Calculated properties

NaCoH2BP2O9 (space group P21/c) by r2SCAN+U => bulk modulus 64 GPa
La6CS5 (space group C2/m) by r²SCAN => bulk modulus 84 GPa
IrTiCa (space group P4/nmm) by r²SCAN => bulk modulus 69 GPa
Al3Mo12Si (space group Pmmm) by r²SCAN => bulk modulus 242 GPa
Nd3Ag4Sn4 (space group Immm) by r²SCAN => bulk modulus 78 GPa
Sn2RhSc8 (space group Immm) by r²SCAN => bulk modulus 73 GPa
CuNb2 (space group P4/nmm) by r²SCAN => bulk modulus 175 GPa
ZnCuSrBa (space group R3m) by r2SCAN+rVV10 => bulk modulus 20 GPa
ordered AgTe1.5S0.5 (space group Cc) by r2SCAN+rVV10 => bulk modulus 22 GPa
Cu2GaSeS2 (space group Cc) by r²SCAN => bulk modulus 80 GPa
Al2PtRu (space group P4/mmm) by r²SCAN => bulk modulus 221 GPa
AuPd2Ca (space group R-3m) by r²SCAN => bulk modulus 112 GPa